RbMgMoCl6 in No. 149 by r2SCAN+U+rVV10 → E_f -1.82 eV atom⁻¹
AgAsF6 in No. 225 by r2SCAN → E_f -2.05 eV atom⁻¹
C17H17ClN2O in P-1 by r2SCAN+rVV10 → E_f -0.12 eV atom⁻¹
Sc8PSe3S4 in R-3m by r2SCAN → E_f -1.97 eV atom⁻¹
Rb3CeSc3Se8 in No. 166 by r2SCAN+rVV10 → E_f -1.86 eV atom⁻¹
Ti5Sn3 in No. 193 by r2SCAN → E_f -0.39 eV atom⁻¹
BiAuTe in P3m1 by r2SCAN+rVV10 → E_f -0.11 eV atom⁻¹
Hf7Pt3 in P63mc by r2SCAN → E_f -0.73 eV atom⁻¹
RbPbMn2I8 in P-3 by r2SCAN+U+rVV10 → E_f -0.80 eV atom⁻¹
CsNpPo2 in No. 194 by r2SCAN+rVV10 → E_f -1.17 eV atom⁻¹
Tl2Se5 in C2/m by r2SCAN+rVV10 → E_f -0.19 eV atom⁻¹
Cr(N2H5)2(SO4)2 in No. 2 by r2SCAN+rVV10 → E_f -0.92 eV atom⁻¹
AmS2 in No. 14 by r2SCAN → E_f -1.68 eV atom⁻¹
SrAgF5 in No. 15 by r2SCAN → E_f -2.45 eV atom⁻¹
CsAuSe2 in P4/mbm by r2SCAN+rVV10 → E_f -0.71 eV atom⁻¹
CsK2Te2 in P21/m by r2SCAN+rVV10 → E_f -1.10 eV atom⁻¹
AgCu3S2 in No. 72 by r2SCAN → E_f -0.13 eV atom⁻¹
La3Ni4As4 in Immm by r2SCAN → E_f -1.05 eV atom⁻¹
LaMgNi2 in No. 194 by r2SCAN → E_f -0.17 eV atom⁻¹
NiPdGaAl in F-43m by r2SCAN → E_f -0.57 eV atom⁻¹
Ta6NiAl2 in No. 189 by r2SCAN → E_f -0.21 eV atom⁻¹
C7H3OClF2 in P-1 by r2SCAN+rVV10 → E_f -0.44 eV atom⁻¹
Sr4CaYCu4Ga2O14 in No. 5 by r2SCAN → E_f -2.26 eV atom⁻¹
CdSc3(BO3)4 in No. 155 by r2SCAN → E_f -2.85 eV atom⁻¹
LaCu2GeSi in No. 107 by r2SCAN → E_f -0.61 eV atom⁻¹
TiGa6 in No. 194 by r2SCAN → E_f -0.23 eV atom⁻¹
FrPbSn in No. 129 by r2SCAN → E_f -0.26 eV atom⁻¹
Ca2MgPd4As3 in No. 115 by r2SCAN → E_f -0.83 eV atom⁻¹
Na2HgZrSe4 in P2/m by r2SCAN+rVV10 → E_f -1.15 eV atom⁻¹
Pd4Pt2Ag in R-3m by r2SCAN → E_f -0.03 eV atom⁻¹
Mg2Co5NiB2 in P4/mbm by r2SCAN → E_f -0.04 eV atom⁻¹
K3AmAs2S8 in No. 15 by r2SCAN+rVV10 → E_f -1.00 eV atom⁻¹